When Ge on Al's site next to Hf on Al's site in wurtzite AlN (P63mc) (charge +1, spin 1/2, about C1 symmetry, nucleus: Al with 4 N at 1.88 to 1.89 Å, 3.16 Å from the atom with the most spin) is calculated with DD-PBE0 on HSE06 geometries (remark: this charge is never the stable one), the quadrupole coupling eQVzz/h of ²⁷Al is 2.02 MHz and the net spin on the atom (in its Voronoi cell) is 0.012 electrons.